With PBEsol, we obtain for a neutral B interstitial in AlB2-type TaB2 (space group P6/mmm) (24-atom cell) a density of states within about 0.4 eV of the Fermi energy of 0.263 states/eV per atom.

Calculations on a 2D sheet of monoclinic Hf2TiSnS8 (space group P2/m, No. 10) (2 ML) with PBE+D3(BJ) yield an E_vac − E_VBM of 6.30 eV.

With MACE-MPA-0 (machine-learned potential), we obtain for InGaNAs (space group P3m1) a C44 of 24.33 GPa.

Calculations on a (11-20) slab of YGa2 (≈8 Å thick, Ga → Li substitution at the outermost Ga sites) with optB88-vdW yield a calculated electronic band gap of 0.00 eV.

Calculations on hexagonal HfAuGa(11-20) surface (space group P-6m2, No. 187) (4.5 Å thick) with vdW-DF2 (remark: doubtful: it includes the strain energy of another functional's geometry) yield a surface energy per unit area of 0.95 J/m^2.

With rSCAN, we obtain for cubic Ti4PdPt3Si4 (space group P-43m, No. 215) an atomic volume of 16.8 A^3/atom.

With PBE+D3(BJ), we obtain for the (0001) surface of beta-Si3N4 (space group P63/m) (5.8 Å film) a conduction band minimum below the vacuum level of 3.83 eV. In experiments on Si3N4 (amorphous), the electron affinity is 2 eV.

Calculations on the (100) surface of GeSi4 (space group C2/m) (16.9 Å film, hydrogen-capped) with LDA yield a conduction band minimum below the vacuum level of 3.78 eV.

Calculations on a sheet of GaSe (space group P-6m2) (2 layers) with r2SCAN+D3(BJ) yield a conduction band minimum below the vacuum level of 3.77 eV. In the lab, GaSe (phase not stated) shows an electron affinity of 3.35 eV.

Calculations on orthorhombic GaAl2As3 (space group Imm2, No. 44) with PBE yield a calculated electronic band gap of 1.39 eV.

Calculations on Nb_Ta in lacunar spinel GaTa4Se8 (25% Nb-doped) with r2SCAN yield an a of 10.46 Å, an average distance from the dopant site to its 9 nearest neighbors of 2.776 Å and an atomic volume change ΔΩ/Ω_0 of 0.405 %.

With PET-MAD-S 1.6 (machine-learned potential), we obtain for the (010) surface of WSiGe (space group Pmmn) (4.0 Å film) a surface energy per unit area of 1.66 J/m^2.

Calculations on AlSb(110) surface (10.8 Å thick) with LDA yield a conduction band minimum below the vacuum level of 4.57 eV. Experiment gives it an electron affinity of 3.65 eV (single crystal, (110) face, photoelectric threshold minus gap).

Calculations on Pb_As in hexagonal SrIn2As2 (space group P63/mmc, No. 194) (1 out of 12) with r2SCAN (remark: doubtful) yield an energy of substitution of 1.93 eV.

Calculations on neutral Li_i in monoclinic ordered W0.5Mo0.5S0.25Se1.75 (space group Cm, No. 8) (relative to the pure elements, supercell of 24 atoms) with r2SCAN+D3(BJ) (remark: doubtful: it includes the strain energy of another functional's geometry) yield a defect formation energy of -0.40 eV.

With WC, we obtain for hexagonal Gd2O3(0001) surface (space group P-3m1, No. 164) (17.9 Å thick) (remark: doubtful: it includes the strain energy of another functional's geometry) a surface energy per unit area of 0.92 J/m^2.

Calculations on the (001) surface of scheelite-type PbWO4 (space group I41/a) (11.9 Å film) with PBE yield an E_vac − E_VBM of 6.91 eV.

With HSE06, we obtain for zinc blende HgTe(110) surface (4.6 Å thick) a calculated electronic band gap of 1.99 eV. In experiments on bulk HgTe (zincblende, F-43m), the band gap is 0.0 eV (298 K, zero-gap, direct).

Calculations on a 2D sheet of Sn3PbS2Se2 with HSE06 (remark: doubtful) yield an E_vac − E_VBM of 4.43 eV.

With GW (G₀W₀@PBE), we obtain for tetragonal KNaPdH4 (space group I-4m2, No. 119) a calculated electronic band gap of 4.04 eV.

With r2SCAN+D3(BJ), we obtain for rhombohedral CaCl2 (space group R-3m, No. 166) an a of 4.108 Å and a c lattice constant of 16.83 Å.

Calculations on neutral O_i in Al (27-atom supercell) with PBE+D3(BJ) (remark: doubtful) yield a density of states within about 0.4 eV of the Fermi energy of 0.379 states/eV per atom.

With MACE-MPA-0 (machine-learned potential), we obtain for Sr2Pd4As2BiP (space group P4mm) an atomic volume of 21.4 A^3/atom.

Calculations on the (11-20) surface of AlBNP (space group P3m1) (7.9 Å film) with PET-OMAD-S (machine-learned potential) yield a surface energy per unit area of 1.45 J/m^2.

Calculations on orthorhombic ordered W0.2Mo0.8(010) surface (space group Fmmm, No. 69) (4.4 Å thick) with LDA yield a vacuum work function of 4.73 eV.

Calculations on La substituting for Ba in BaMn2As2 (space group I4/mmm) (1 in 5) with r2SCAN yield a net magnetic moment of the simulation cell (spin only) of 0.005 μB and a largest local spin magnetic moment μ_spin of 3.805 μB.

Calculations on Ti3NbAl2C2 (space group P3m1) with PBEsol yield an a of 3.042 Å and a c lattice constant of 13.75 Å.

With r2SCAN, we obtain for tetragonal YNi2B2C(100) surface (space group I4/mmm, No. 139) (7.0 Å thick) a surface energy per unit area of 2.38 J/m^2.

With MS2, we obtain for a neutral Li vacancy in beta-LiPb (space group Pm-3m) (32-atom cell, Pb-rich) (remark: doubtful) a defect formation energy of 0.36 eV.

Calculations on a (110) slab of CoTi (ca. 8 Å thick) with PBE yield a magnetic moment of 0.11 μ_B/atom.

With r2SCAN+SOC, we obtain for the (10-10) surface of TaN (space group P-62m) (16.3 Å film) a density of states within about 0.2 eV of the Fermi energy of 0.226 states/eV per atom.

With PW91, we obtain for rhombohedral ordered Sn0.5Ge0.5Se0.5Te0.5(010) surface (space group R3m, No. 160) (4.2 Å thick) a conduction band minimum below the vacuum level of 3.97 eV.